AuKRbAs (No. 40) (under 3 GPa) was studied in r²SCAN (remark: without LO-TO splitting), where its highest Γ-point phonon frequency equals 226 1/cm.
CaSrNCl (No. 186) was studied in PET-MAD-S 1.6 (machine-learned potential), where its bulk modulus B0 equals 55 GPa.
Within GW (G0W0@PBEsol), Y4MgSe7 (No. 8) is found to have a theoretical minimum direct energy gap of 2.001 eV.
Within HSE06, ordered Ba0.5Sr0.5Te (No. 123) is found to have a theoretical band-gap energy of 2.38 eV.